Simulation summary

Crystal  Symmetry  Theory  HgGa2Se2Te2–HgAl2Se2Te2 mixing energy (C2 endmembers as reference) [meV per atom]
monoclinic GaAlHgSe2Te2  C2  r2SCAN  1.910